Computed values

Crystal & System & Functional & Remark & k_ion (Maxwellian electrons, k_BT = 2 eV) [m³/s] & k_ion (Maxwellian electrons, k_BT = 3 eV) [m³/s] & k_ion (Maxwellian electrons, k_BT = 5 eV) [m³/s] & k_ion (Maxwellian electrons, k_BT = 10 eV) [m³/s] \\
\hline
gaseous ZrH2Cl2 & name: dichlorodihydridozirconium & binary-encounter-Bethe (BEB) theory on G0W0 levels//ωB97X-D3(BJ) & not checked against measurements & 2.4e-16 & 2.4e-15 & 1.7e-14 & 8.9e-14 \\